First-principles data

According to DFT (r2SCAN), spinel Co₂MgO₄ has a depth of absorption at 30.4 nm by TDDFT of 11.9 nm, a depth of absorption at 58.4 nm by TDDFT of 6.3 nm, a reflectance at 30.4 nm by TDDFT of 1.49 % and a reflectance at 58.4 nm by TDDFT of 12.2 %.
According to DFT (r2SCAN), B2 MgY has a depth of absorption at 30.4 nm by TDDFT of 18.5 nm, a depth of absorption at 58.4 nm by TDDFT of 237.9 nm, a reflectance at 30.4 nm by TDDFT of 0.94 %, a reflectance at 58.4 nm by TDDFT of 0.00 % and a depth of absorption at 30.4 nm over that at 58.4 nm of 0.078.
At the DFT (r2SCAN) level, MgMoO₄·H₂O (P1̄, No. 2) shows a depth of absorption at 30.4 nm by TDDFT of 22.7 nm, a depth of absorption at 58.4 nm by TDDFT of 10.6 nm, a reflectance at 30.4 nm by TDDFT of 0.38 % and a reflectance at 58.4 nm by TDDFT of 5.7 %.
According to DFT (r2SCAN), Zn₃SeS₂ (Cc, No. 9) has a depth of absorption at 30.4 nm by TDDFT of 43.8 nm, a depth of absorption at 58.4 nm by TDDFT of 15.8 nm, a reflectance at 30.4 nm by TDDFT of 0.28 % and a reflectance at 58.4 nm by TDDFT of 6.6 %.
According to DFT (r2SCAN), IrMnCl₆ (Fm3̄m, No. 225) has a depth of absorption at 30.4 nm by TDDFT of 76.2 nm, a depth of absorption at 58.4 nm by TDDFT of 10.8 nm, a reflectance at 30.4 nm by TDDFT of 0.32 % and a reflectance at 58.4 nm by TDDFT of 9.3 %.
At the DFT (r2SCAN) level, PdMn₄S₈ (C2/m, No. 12) shows a depth of absorption at 30.4 nm by TDDFT of 49.6 nm, a depth of absorption at 58.4 nm by TDDFT of 10.2 nm, a reflectance at 30.4 nm by TDDFT of 0.31 % and a reflectance at 58.4 nm by TDDFT of 20.9 %.
At the DFT (r2SCAN) level, Ir₂MgBa₃O₉ (P6₃/mmc, No. 194) shows a depth of absorption at 30.4 nm by TDDFT of 17.9 nm, a depth of absorption at 58.4 nm by TDDFT of 4.5 nm, a reflectance at 30.4 nm by TDDFT of 1.64 % and a reflectance at 58.4 nm by TDDFT of 18.1 %.
At the DFT (r2SCAN) level, CdCr4Se8 (F-43m) shows a depth of absorption at 30.4 nm by TDDFT of 97.6 nm, a depth of absorption at 58.4 nm by TDDFT of 16.4 nm, a reflectance at 30.4 nm by TDDFT of 0.11 % and a reflectance at 58.4 nm by TDDFT of 8.3 %.